DFT results

At the DFT-r2SCAN level, Cs4SrCo3F12 [P1] shows a largest spin moment on one atom of 2.760 μB.

At the PBEsol+U level, rhombohedral MnZnTi2O6 [R3, No. 146] shows a largest spin moment on one atom of 4.595 μB.

According to DFT-PBEsol, an ultrathin sheet of CrPCl (uniaxial strain of +2% in the sheet plane, transverse to the shortest primitive vector) has a largest spin moment on one atom of 2.149 μB, an energy relative to the unstrained cell of 2.192 meV/atom and a uniaxial stress, positive in tension of 1.024 N/m.

At the DFT-r2SCAN level, tetragonal Sr3FeO4F [I4/mcm, No. 140] shows a largest spin moment on one atom of 3.920 μB.

At the DFT-r2SCAN level, GdAu [Pm-3m] (at 4 GPa) shows a largest spin moment on one atom of 6.858 μB.

At the DFT-PBEsol level, orthorhombic PbBiFeTiO6 [Imm2, No. 44] (+3% (001) biaxial strain, out-of-plane dimension fixed) shows a largest spin moment on one atom of 3.873 μB, an energy relative to the unstrained cell of 17.85 meV/atom and a mean in-plane stress, positive in tension of 7.113 GPa.

At the DFT-r2SCAN level, monoclinic HgCrV3O10 [C2/m, No. 12] shows a largest spin moment on one atom of 1.480 μB.

At the PBE+U level, ε-silver vanadium oxide [C2/m, No. 12] shows a largest spin moment on one atom of 0.000 μB.

According to LDA+U, rhombohedral MnSnCl6 [R3, No. 146] (+3% (0001) biaxial strain) has a largest spin moment on one atom of 4.565 μB.

According to DFT-r2SCAN, trigonal Rb3B2V3O12 [P31m, No. 157] has a largest spin moment on one atom of 0.000 μB.

According to DFT-PBEsol, Sb2MnFeO6 [R3] (remark: not the ground state) has a largest spin moment on one atom of 3.475 μB.

At the DFT-r2SCAN level, hexagonal Ba3Ni2MoO9 [P63/mmc, No. 194] shows a largest spin moment on one atom of 1.160 μB.